Simulation summary

tetragonal (P42/nmc) Hf0.5Zr0.5O2 co-doped with 6.25 at.% Ga and 6.25 at.% Ta (cation basis), fully relaxed, single Hf14Zr14Ga2Ta2O64 SQS
functional: HSE06
remark: the same calculation in r2SCAN+rVV10 missed its lab check; the tetragonal cell is distorted, and is tetragonal only on average; the cell is held, and may deform if free; functionals disagree widely
⟨ε^S⟩, static relative permittivity: 24.1
smallest principal component of the clamped static dielectric tensor: 16.5
intermediate principal value of the clamped static dielectric tensor: 27.1
highest principal component of the static clamped-strain permittivity: 28.6

Mg-doped monoclinic HfO2 (P21/c) with Mg on 3.12% of cation sites and charge-compensating vacancies on 1.56% of O sites, -3% biaxial strain relative to the polar phase's (001) plane, lowest-energy orientation for this phase, one Hf31MgO63 SQS cell
functional: LDA
remark: not checked against measurements
⟨ε^S⟩, static relative permittivity: 16.2
out-of-plane static dielectric constant (constant strain, long axis parallel to the film normal, twofold axis perpendicular to it): 14.1
average high-frequency dielectric constant ε_∞: 4.97
smallest principal component of the clamped static dielectric tensor: 13.8
intermediate principal value of the clamped static dielectric tensor: 16.9
highest principal component of the static clamped-strain permittivity: 18.0

tetragonal (P42/nmc) Hf0.5Zr0.5O2 with Ge on 6.25% of the cation sites, clamped to the polar phase's (001) plane at +2% biaxial strain, in its own lowest orientation, one quasi-random Hf15Zr15Ge2O64 cell
functional: PBEsol
remark: the same calculation in r2SCAN+rVV10 missed its lab check; the tetragonal cell is distorted, and is tetragonal only on average
⟨ε^S⟩, static relative permittivity: 21.9
out-of-plane static permittivity at fixed strain, fourfold axis in plane: 24.9
smallest principal component of the clamped static dielectric tensor: 17.9
intermediate principal value of the clamped static dielectric tensor: 22.9
highest principal component of the static clamped-strain permittivity: 25.1

MgO in the rock-salt structure with Be occupying 1 of the 16 Mg sites in the cell, unstressed R3m cell, pseudocubic setting a ≤ b ≤ c, monodomain, constant strain, 0 K
functional: PBEsol
remark: the same calculation in r2SCAN+rVV10 missed its lab check; r2SCAN+rVV10 misses the rise in permittivity seen in real (Be,Mg)O films
orientationally averaged static dielectric constant: 10.5
zero-frequency relative permittivity along a: 10.5
static ε_r along b: 10.5
static permittivity parallel to the c axis: 10.5

t-phase (P42/nmc) HfO2 with Gd and Sc dopants on 6.25% and 6.25% of the cation sites and compensating vacancies on 3.12% of the O sublattice, fully relaxed, single Hf28Gd2Sc2O62 SQS
functional: r2SCAN
remark: the same calculation in r2SCAN+rVV10 missed its lab check; the tetragonal cell is distorted, and is tetragonal only on average
⟨ε^S⟩, static relative permittivity: 26.4
smallest principal component of the clamped static dielectric tensor: 22.0
intermediate principal value of the clamped static dielectric tensor: 26.7
highest principal component of the static clamped-strain permittivity: 30.5

perovskite CaTiO3 with 1 La for Ca and 1 Ga for Ti in 8 formula units, one quasi-random cell, stress-free, space group P1, pseudocubic axes a ≤ b ≤ c, single domain at 0 K and fixed strain
functional: PBEsol
remark: the same calculation in r2SCAN+rVV10 missed its lab check; the cell is polar, so this may be a frozen ferroelectric's response; r2SCAN+rVV10 overestimates undoped CaTiO3's permittivity
orientationally averaged static dielectric constant: 163
zero-frequency relative permittivity along a: 143
static ε_r along b: 180
static permittivity parallel to the c axis: 166

tetragonal (P42/nmc) HfO2 with Lu on 12.5% of the cation sites and Ta on 12.5% of the cation sites, stress-free, one quasi-random Hf24Lu4Ta4O64 cell
functional: r2SCAN
remark: the same calculation in r2SCAN+rVV10 missed its lab check; the tetragonal cell is distorted, and is tetragonal only on average
⟨ε^S⟩, static relative permittivity: 53.8
smallest principal component of the clamped static dielectric tensor: 21.7
intermediate principal value of the clamped static dielectric tensor: 51.5
highest principal component of the static clamped-strain permittivity: 88.1

Ca-alloyed SrTiO3 perovskite with 4 Ca on the Sr sublattice per 8 formula units, one quasi-random cell, (110) film at -2% biaxial strain, space group Pm, pseudocubic axes a ≤ b, single domain at 0 K and fixed strain
functional: r²SCAN+rVV10 with PBEsol's Born charges and ε∞
remark: this method missed its lab check; the perovskite cell's tilts and polarity may come from its cation order; for one orientation of the dopants; the cell is polar, so this may be a frozen ferroelectric's response; omits the quantum motion that keeps real SrTiO3 non-polar
orientationally averaged static dielectric constant: 90.9
static ε_r perpendicular to the film surface: 99.1
zero-frequency relative permittivity along a: 143
static ε_r along b: 51.8
static permittivity parallel to the c axis: 78.1

tetragonal (P42/nmc) ZrO2 with Sc on 6.25% of the cation sites, compensating vacancies on 1.56% of the O sites and uncompensated vacancies on 3.12% of the O sites, stress-free, one quasi-random Zr30Sc2O61 cell
functional: r²SCAN+rVV10
remark: this method missed its lab check
⟨ε^S⟩, static relative permittivity: 40.9
smallest principal component of the clamped static dielectric tensor: 20.3
intermediate principal value of the clamped static dielectric tensor: 49.1
highest principal component of the static clamped-strain permittivity: 53.4

magnesium-doped tetragonal ZrO2 (space group P42/nmc) with Mg on 6.25% of its cation sites and compensating vacancies on 3.12% of its O sites, 0% biaxial strain relative to the polar phase's (001) plane, lowest-energy orientation for this phase, one Zr30Mg2O62 SQS cell
functional: r²SCAN+rVV10
remark: this method missed its lab check; the tetragonal cell is distorted, and is tetragonal only on average
⟨ε^S⟩, static relative permittivity: 37.3
out-of-plane static permittivity at fixed strain, fourfold axis in plane: 43.1
smallest principal component of the clamped static dielectric tensor: 20.4
intermediate principal value of the clamped static dielectric tensor: 42.7
highest principal component of the static clamped-strain permittivity: 48.8

monoclinic HfO2 of space group P21/c doped with Y (6.25% of cation sites) and Si (3.12% of cation sites), compensated by vacancies on 1.56% of O sites, fully relaxed, single Hf29Y2SiO63 SQS
functional: PBEsol
⟨ε^S⟩, static relative permittivity: 18.1
smallest principal component of the clamped static dielectric tensor: 15.4
intermediate principal value of the clamped static dielectric tensor: 18.1
highest principal component of the static clamped-strain permittivity: 20.7

Ba-alloyed SrTiO3 perovskite with 1 Ba on the Sr sublattice per 8 formula units, unstressed R3m cell, pseudocubic setting a ≤ b ≤ c, monodomain, constant strain, 0 K
functional: r²SCAN+rVV10 with PBEsol's Born charges and ε∞
remark: this method missed its lab check; functionals disagree over twofold along one direction; functionals disagree on how polar it is; the cell is polar, so this may be a frozen ferroelectric's response; omits the quantum motion that keeps real SrTiO3 non-polar
orientationally averaged static dielectric constant: 331
zero-frequency relative permittivity along a: 331
static ε_r along b: 331
static permittivity parallel to the c axis: 331

tetragonal (P42/nmc) Hf0.5Zr0.5O2 with Se on 3.12% of the anion sites, fully relaxed, single Hf16Zr16O62Se2 SQS
functional: LDA
remark: the same calculation in r2SCAN+rVV10 missed its lab check; the tetragonal cell is distorted, and is tetragonal only on average; functionals disagree widely
⟨ε^S⟩, static relative permittivity: 31.3
smallest principal component of the clamped static dielectric tensor: 20.8
intermediate principal value of the clamped static dielectric tensor: 35.4
highest principal component of the static clamped-strain permittivity: 37.7

anatase polymorph of TiO2, single-domain (101) film, +1% epitaxial strain, C2/m phase, parent anatase axes, T = 0 K, fixed strain
functional: r²SCAN+rVV10 with PBEsol's Born charges and ε∞
remark: this method missed its lab check
orientationally averaged static dielectric constant: 51.4
static ε_r perpendicular to the film surface: 49.5
zero-frequency relative permittivity along a: 54.5
static ε_r along b: 71.4
static permittivity parallel to the c axis: 28.4

perovskite modification of SrTiO3, (001) film at +1% biaxial strain, space group Ima2, pseudocubic axes a ≤ b, single domain at 0 K and fixed strain
functional: r²SCAN+rVV10 with PBEsol's Born charges and ε∞
remark: this method missed its lab check; the cell is polar, so this may be a frozen ferroelectric's response; omits the quantum motion that keeps real SrTiO3 non-polar
orientationally averaged static dielectric constant: 157
static ε_r perpendicular to the film surface: 204
zero-frequency relative permittivity along a: 134
static ε_r along b: 134
static permittivity parallel to the c axis: 204

barium-doped tetragonal HfO2 (space group P42/nmc) with Ba on 6.25% of its cation sites and compensating vacancies on 3.12% of its O sites, 0% biaxial strain relative to the polar phase's (001) plane, lowest-energy orientation for this phase, one Hf30Ba2O62 SQS cell
functional: LDA
remark: the same calculation in r2SCAN+rVV10 missed its lab check; the tetragonal cell is distorted, and is tetragonal only on average
⟨ε^S⟩, static relative permittivity: 25.8
out-of-plane static permittivity at fixed strain, fourfold axis in plane: 28.8
smallest principal component of the clamped static dielectric tensor: 22.5
intermediate principal value of the clamped static dielectric tensor: 26.1
highest principal component of the static clamped-strain permittivity: 28.8

Ce-doped polar orthorhombic HfO2 (Pca2₁) with Ce on 3.12% of cation sites, fully relaxed, single Hf31CeO64 SQS
functional: LDA
⟨ε^S⟩, static relative permittivity: 21.7
long-axis (a) static dielectric constant, strain-clamped: 19.5
ε_b at fixed strain (static): 24.0
clamped static relative permittivity along the polar axis c: 21.7

tetragonal (P42/nmc) Hf0.5Zr0.5O2 with In on 3.12% of the cation sites and Ta on 3.12% of the cation sites, stress-free, one quasi-random Hf15Zr15InTaO64 cell
functional: r²SCAN+rVV10
remark: this method missed its lab check; the cell is held, and may deform if free
⟨ε^S⟩, static relative permittivity: 74.0
smallest principal component of the clamped static dielectric tensor: 17.7
intermediate principal value of the clamped static dielectric tensor: 95.6
highest principal component of the static clamped-strain permittivity: 108.7

barium-doped tetragonal Hf0.5Zr0.5O2 (space group P42/nmc) with Ba on 3.12% of its cation sites and compensating vacancies on 1.56% of its O sites, 0% biaxial strain relative to the polar phase's (111) plane, lowest-energy orientation for this phase, one Zr16Hf15BaO63 SQS cell
functional: r²SCAN+rVV10
remark: this method missed its lab check; the tetragonal cell is distorted, and is tetragonal only on average
⟨ε^S⟩, static relative permittivity: 34.4
out-of-plane static dielectric constant (constant strain, fourfold axis ~55° from the surface normal): 31.5
smallest principal component of the clamped static dielectric tensor: 27.4
intermediate principal value of the clamped static dielectric tensor: 33.1
highest principal component of the static clamped-strain permittivity: 42.5

Ce-doped t-ZrO2 (P42/nmc, 6.25% Ce on cation sites), -2% biaxial strain relative to the polar phase's (111) plane, lowest-energy orientation for this phase, one Zr30Ce2O64 SQS cell
functional: r2SCAN
remark: the same calculation in r2SCAN+rVV10 missed its lab check; the tetragonal cell is distorted, and is tetragonal only on average; functionals disagree widely
⟨ε^S⟩, static relative permittivity: 23.5
out-of-plane static dielectric constant (constant strain, fourfold axis ~55° from the surface normal): 20.6
smallest principal component of the clamped static dielectric tensor: 16.6
intermediate principal value of the clamped static dielectric tensor: 21.5
highest principal component of the static clamped-strain permittivity: 32.5

tetragonal (P42/nmc) ZrO2 with uncompensated O vacancies on 3.12% of the O sites, fully relaxed Zr32O62 supercell
functional: PBEsol
remark: the same calculation in r2SCAN+rVV10 missed its lab check
⟨ε^S⟩, static relative permittivity: 51.6
smallest principal component of the clamped static dielectric tensor: 20.1
intermediate principal value of the clamped static dielectric tensor: 65.5
highest principal component of the static clamped-strain permittivity: 69.3

perovskite-type CaTiO3 with 2 Sc on the Ti sublattice and 1 vacancy on the O sublattice per 8 formula units, stress-free P1 cell, most stable ordering found, pseudocubic frame with a ≤ b ≤ c, single-domain state at 0 K, strain held fixed
functional: r²SCAN+rVV10 with PBEsol's Born charges and ε∞
remark: this method missed its lab check; the cell is polar, so this may be a frozen ferroelectric's response; r2SCAN+rVV10 overestimates undoped CaTiO3's permittivity
orientationally averaged static dielectric constant: 52.3
zero-frequency relative permittivity along a: 60.8
static ε_r along b: 61.6
static permittivity parallel to the c axis: 34.4

P21/c-phase ZrO2 with an uncompensated oxygen-vacancy concentration of 3.12% of oxygen sites, epitaxially constrained to the polar phase's 0% biaxially strained (111) plane, in its own most stable orientation, Zr32O62 cell
functional: r²SCAN+rVV10
remark: not checked against measurements; the monoclinic phase is strongly distorted
⟨ε^S⟩, static relative permittivity: 30.9
out-of-plane static dielectric constant at constant strain, long axis about 55° and twofold axis about 55° off the film normal, the normal lying in its acute angle: 24.6
average high-frequency dielectric constant ε_∞: 5.39
smallest principal component of the clamped static dielectric tensor: 17.7
intermediate principal value of the clamped static dielectric tensor: 26.1
highest principal component of the static clamped-strain permittivity: 48.9

monoclinic (P21/c) ZrO2 with In on 12.5% of the cation sites and compensating vacancies on 3.12% of the O sites, stress-free, one quasi-random Zr28In4O62 cell
functional: LDA
⟨ε^S⟩, static relative permittivity: 18.5
smallest principal component of the clamped static dielectric tensor: 16.0
intermediate principal value of the clamped static dielectric tensor: 18.8
highest principal component of the static clamped-strain permittivity: 20.6